DFT results

Within an independent-particle absorption spectrum (r²SCAN, shifted to HSE06's gap), MgCN2 [R-3m] is found to have a calculated optical absorption edge minus bandgap of 1.18 eV, an optical birefringence at 589 nm of 0.754 and a refractive index at 589 nm of 1.91.
InSiTe$_3$ [No. 162] was studied in an independent-particle absorption spectrum (r²SCAN, shifted to HSE06's gap), where its calculated optical absorption edge minus bandgap equals 0.71 eV, its optical birefringence at 589 nm equals 0.997 and its refractive index at 589 nm equals 4.21.